DFT results

Formula  Space group  System  Theory  Result
LuFe6Ge3Si3  P-6m2, #187  +2.4% uniaxial strain along [0001], other dimensions held  DFT (PBEsol)  mean distance to the nearest neighbour 2.468 Å; shortest distance from Lu to its first shell of neighbours 2.754 Å; longest distance from Lu to its first shell of neighbours 3.156 Å
CdCrF4  I4/mcm, #140  +1.5% shear strain between [110] and [001]  DFT (PBE)  mean distance to the nearest neighbour 2.048 Å; shortest distance from Cr to its first shell of neighbours 1.977 Å; longest distance from Cr to its first shell of neighbours 1.991 Å
Fe2Co7Ni  P3m1  +4.5% biaxial strain in the (0001) plane, other dimensions held  DFT (PBE)  mean distance to the nearest neighbour 2.512 Å; shortest distance from Ni to its first shell of neighbours 2.530 Å; longest distance from Ni to its first shell of neighbours 2.603 Å
nitratine (NaNO3)  R-3c, #167  +1.5% biaxial strain in the (0001) plane, other dimensions held  DFT (PBEsol)  mean distance to the nearest neighbour 1.495 Å; shortest distance from O to its first shell of neighbours 1.262 Å; longest distance from O to its first shell of neighbours 1.262 Å
K2PdCl4  P4/mmm, #123  +3.6% biaxial strain in the (100) plane, other dimensions held  DFT (r2SCAN)  mean distance to the nearest neighbour 2.604 Å; shortest distance from K to its first shell of neighbours 3.288 Å; longest distance from K to its first shell of neighbours 3.337 Å
W2S3Se  -  sheet  DFT (PBEsol)  mean distance to the nearest neighbour 2.418 Å; height between the outermost atoms 3.291 Å; lattice constant a 3.177 Å; lattice constant b 5.497 Å; mean distance from the W site to its 6 nearest neighbours 2.431 Å
WTaS3Se  P3m1, #156  on the lattice of WReS3Se  PBE+D3(BJ)  mean distance to the nearest neighbour 2.447 Å; mean distance from the Ta site to its 6 nearest neighbours 2.446 Å
Co3Ni2Si10  C2/m, #12  +4.5% shear strain between [100] and [010]  DFT (LDA)  mean distance to the nearest neighbour 2.271 Å; shortest distance from Ni to its first shell of neighbours 2.282 Å; longest distance from Ni to its first shell of neighbours 2.322 Å
Cs4LiFeBr8  P4/mmm, #123  +4.5% biaxial strain in the (001) plane, other dimensions held  DFT (PBEsol)  mean distance to the nearest neighbour 2.809 Å; shortest distance from Fe to its first shell of neighbours 2.341 Å; longest distance from Fe to its first shell of neighbours 2.341 Å
Zr2HfSiO8  I-4m2  on the lattice of Zr2TiSiO8  DFT (PBE)  mean distance to the nearest neighbour 1.827 Å; mean distance from the Hf site to its 4 nearest neighbours 1.897 Å
AgFeGa4Se8  C2, #5  +4.5% shear strain between [010] and [100]  DFT (PBE)  mean distance to the nearest neighbour 2.435 Å; shortest distance from Ag to its first shell of neighbours 2.633 Å; longest distance from Ag to its first shell of neighbours 2.645 Å
C14 HfFe2  P6_3/mmc, #194  +2.25% uniaxial strain along [0001], other dimensions held  DFT (PBE)  mean distance to the nearest neighbour 2.607 Å; shortest distance from Fe to its first shell of neighbours 2.447 Å; longest distance from Fe to its first shell of neighbours 2.505 Å